The reaction Ru(tmm)(CO)3 → Ru(tmm)(CO)2* + CO (Ru(tmm)(CO)3 = tricarbonyl(trimethylenemethane)ruthenium) at a full inhibitor layer of tris(dimethylamino)(methyl)silane (bound by SiMe(NMe2)3 + H* → SiC5H15N2* + C2H7N; 1.4 per nm²) on a-SiO2 with an OH site density of 4.1 sites/nm² (lateral cell area 1.45 nm², under 10 Pa of gas) was studied in transition-state theory on HSE06-D3(BJ)//r²SCAN+rVV10 (remark: not checked against measurements; one patch of a glass that a learned potential made; the slab has a lower form; with estimated vibrations), where its log10 of the net turnover frequency in s⁻¹ at 150 °C, neglecting competing reactions equals -17.4, its log10 of the net turnover frequency in s⁻¹ at 250 °C, neglecting competing reactions equals -14.4 and its log10 of the net turnover frequency in s⁻¹ at 350 °C, neglecting competing reactions equals -12.3.